First-principles data

Ru$_{2}$NiAl$_{3}$ in P$\bar{3}$m1, #164, +3% biaxial strain in the (0001) plane; rSCAN; density of states within about 0.2 eV of the Fermi level: 0.231 states/eV per atom